First-principles data

[r2SCAN+rVV10] (110)-oriented Zr5In3 surface in Fmmm, orthorhombic, 7.6 Å thick layer: electron work function = 4.25 eV
[BLYP] (11-20)-oriented LaAu2ZnGa2 surface in P-3m1, trigonal, 8.8 Å thick layer: calculated electronic band gap = 0.00 eV
[DFT-PBEsol] (110)-oriented SrCaAg2 surface in P4/mmm, tetragonal, 10.6 Å thick layer: density of states within about 0.2 eV of the Fermi energy = 0.724 states/eV per atom
[r2SCAN+SOC] (101)-oriented Ba9In4 surface in I4/m, tetragonal, 16.2 Å thick layer: density of states within about 0.2 eV of the Fermi energy = 1.040 states/eV per atom
[rev-vdW-DF2] NiAgCu4Al2 in R3m: density of states within about 0.4 eV of the Fermi energy = 0.298 states/eV per atom
[DFT (r2SCAN)] (010)-oriented SrMg5In2 surface in Immm, orthorhombic, 13.0 Å thick layer: density of states within about 0.2 eV of the Fermi energy = 0.464 states/eV per atom
[r2SCAN+rVV10] RuAl12 in Im-3, cubic: density of states within about 0.4 eV of the Fermi energy = 0.256 states/eV per atom
[SCAN] W2MoS4Te2, neutral Mo-on-Te antisite defect (Mo_Te) (next to 1 Mo and 2 W) in a sheet, 27-atom supercell (remark: doubtful): electron affinity = 3.52 eV
[SOGGA] LaRhNiSnAs in P4/nmm, tetragonal: density of states within about 0.4 eV of the Fermi energy = 0.679 states/eV per atom
[r2SCAN+rVV10] Ge4SSe3 in Pm, monoclinic, neutral Se self-interstitial (Se_i), 32-atom supercell, referenced to the pure elements: formation energy E_f = 1.41 eV
[WC] LiCuAl2Se4 in I-42m, tetragonal, neutral vacancy on the Li sublattice (V_Li), 32-atom supercell (remark: doubtful): cell spin magnetic moment = 0.325 Bohr magnetons, largest local spin magnetic moment μ_spin = 0.059 Bohr magnetons
[OFR2] Au2Pd3Sn2 in C2/m, (001) surface, 13.1 Å film: electron work function = 4.54 eV
[DFT (r2SCAN)] Ca2ScSbO6 in Fm-3m, cubic (remark: doubtful): hole effective mass (harmonic mean over directions) = 1.172 m_e
[PET-MAD-S 1.6 (machine-learned potential)] LiTaIrAl in F-43m, cubic: aggregate compressional wave velocity V_P = 5.134 km s⁻¹, transverse wave speed c_T in a polycrystalline solid = 2.816 km s⁻¹, Debye temperature from elastic wave velocities = 384.1 K
[BEEF-vdW] RbVN2 in Fd-3m, neutral V vacancy, 32-atom cell, from the pure elements (remark: doubtful): formation energy E_f = 10.56 eV
[hybrid DFT (HSE06)] (100)-oriented Ba2PtPd surface in P2_1/m, monoclinic, 17.1 Å thick layer (remark: doubtful): electron work function = 2.52 eV
[DFT (LDA)] NbFeIrAl in F-43m, neutral Nb vacancy, 32-atom cell: density of states within about 0.4 eV of the Fermi energy = 0.619 states/eV per atom, spin polarization ratio near the Fermi energy = 29.99 %, cell spin magnetic moment = 2.709 Bohr magnetons, largest local spin magnetic moment μ_spin = 0.443 Bohr magnetons
[DFT-PBEsol] Ti2Co4Al3 in P-3m1, trigonal, neutral vacancy on the Ti sublattice (V_Ti), 36-atom supercell: density of states within about 0.4 eV of the Fermi energy = 0.652 states/eV per atom, cell spin magnetic moment = 0.000 Bohr magnetons, largest local spin magnetic moment μ_spin = 0.000 Bohr magnetons
[hybrid DFT (HSE06)] CoPS in Pca2_1, orthorhombic: calculated electronic band gap = 2.12 eV [experiment: CoPS (pyrite-type derivative, tetragonal): band gap 0.4 eV (298 K)]
[AM05] Zr3S in Cmcm, orthorhombic: density of states within about 0.4 eV of the Fermi energy = 0.752 states/eV per atom
[PET-OMat-S (machine-learned potential)] SrCoRuGe2 in I-4m2, tetragonal, Pt on the Co site (Pt_Co), 1 of 5 replaced: ΔE_sub = -1.17 eV
[HISS] SiSn in Pmm2, orthorhombic, C on the Sn site (C_Sn) (site 4 of 6), dopant: C, 4.17%: calculated largest E_g near the Fermi energy = 0.515 eV, calculated E_LUMO − E_HOMO = 0.515 eV
[HSE06+D3] MgI2 in P3m1, sheet, 2 layers: average electron effective mass = 0.38 m_e
[PET-OMat-S (machine-learned potential)] (100)-oriented Sc5As4S surface in I4/m, tetragonal, 8.5 Å thick layer: surface energy per unit area = 0.89 J/m2
[hybrid DFT (HSE06)] (010)-oriented MgPb4Se5 surface in C2/m, monoclinic, 8.4 Å thick layer: electron affinity = 3.23 eV
[DFT-PBEsol] Zr2Ti2NbN5 in R-3m, Sn substituting for Nb, 1 in 4: density of states within about 0.4 eV of the Fermi energy = 0.395 states/eV per atom
[N12] CsC2N5 in C2/c: calculated largest E_g near the Fermi energy = 4.417 eV, calculated E_LUMO − E_HOMO = 4.417 eV
[rVV10] CuIn3P2Te2 in P-4m2, tetragonal, Si on the P site (Si_P), 1 of 8 replaced: calculated E_LUMO − E_HOMO = 0.000 eV
[DFT-PBEsol] UOs3B2 in P6/mmm, hexagonal, neutral U-on-Os antisite defect (U_Os), 36-atom supercell: spin polarization ratio near the Fermi energy = 24.77 %
[r2SCAN+SOC] (010)-oriented Ag2CdGeSe3Te surface in Cm, monoclinic, 12.6 Å thick layer (remark: doubtful: it includes the strain energy of another functional's geometry): surface energy per unit area = 0.36 J/m2
[HISS] (010)-oriented Cu2HgSiSSe3 surface in Cm, monoclinic, 12.0 Å thick layer: calculated smallest valence-to-conduction band gap at the same k-point = 1.985 eV
[WC] Rb2TeSeS4 in P1, triclinic (remark: doubtful): hole effective mass (harmonic mean over directions) = 1.267 m_e